compound & symmetry & method & remark & E_f [eV atom⁻¹] & experimental value \\
\hline
TaB & Cmcm & r²SCAN-L & doubtful: it includes the strain energy of another functional's geometry & -0.80 & - \\
U3Ga5 & Cmmm & PBEsol & - & -0.18 & - \\
Au2BiPd2 & P4/mbm & r²SCAN+SOC & doubtful: it includes the strain energy of another functional's geometry & -0.04 & - \\
Cd2HgSe4Sn & I-4 & WC & doubtful: it includes the strain energy of another functional's geometry & -0.36 & - \\
Cd2PbSe4Zn & Cm & N12 & doubtful: it includes the strain energy of another functional's geometry & -0.45 & - \\
Ag3CaSr2 & P-3m1 & PET-OMAD-S (machine-learned potential) & - & -0.23 & - \\
Hf2SnGeO8 & I-4m2 & rSCAN & doubtful: it includes the strain energy of another functional's geometry & -2.76 & - \\
AgCl5K4 & I4 & PET-MAD-S 1.6 (machine-learned potential) & - & -1.92 & - \\
BRh6Ti2 & Fm-3m & SCAN+rVV10 & doubtful: it includes the strain energy of another functional's geometry & -0.78 & - \\
Cl6LaNa3 & R-3 & SevenNet-0+D3(BJ) (machine-learned potential) & - & -2.20 & - \\
AsCdIn2P3Sn & Cm & PBEsol & - & -0.14 & - \\
magnesium tungstate & I4_1/a & HSE06 & - & -2.34 & MgWO4 (P2/c): formation enthalpy -345.2 kcal/mol (298 K) \\
ordered Mg0.5Zn1.5Rh & P2_1/m & AM05 & doubtful: it includes the strain energy of another functional's geometry & -0.37 & - \\
NbPdPtRh & I-4m2 & HSE06 & - & -0.69 & - \\
ordered Hf0.875Zr0.125Si & Cm & MS-PBEl & doubtful: it includes the strain energy of another functional's geometry & -0.78 & - \\
Mg2O2S3Zn3 & P1 & r²SCAN+D3(BJ)-ATM & - & -1.60 & - \\